First-principles data

## GaZn2Ag8 [No. 12]
DFT-r2SCAN results
average partial charge on silver by Bader partitioning: -0.11 e
average partial charge on zinc by Bader partitioning: 0.31 e
average partial charge on gallium by Bader partitioning: 0.27 e

## CaSnS2F [P4/nmm]
r2SCAN+rVV10 results
average partial charge on calcium by Bader partitioning: 1.62 e
average partial charge on tin by Bader partitioning: 1.32 e
average partial charge on sulfur by Bader partitioning: -1.05 e
average partial charge on fluorine by Bader partitioning: -0.84 e